Simulation summary

bare Pd(111) surface, ordered monolayer of the phosphonic acid C12H27O3P (R-PO(OH)2 → RPO3H* + ½ H2, R = dodecyl) / BEEF-vdW on rev-vdW-DF2 geometries (remark: this kind of calculation missed its lab check; r2SCAN+rVV10's magnetism here may be an artefact; at one density or more, without spin, though the layer may be magnetic) / molecular areal density of lowest energy per molecule (candidates 3.81, 4.36 and 5.09) 3.81 molecules/nm²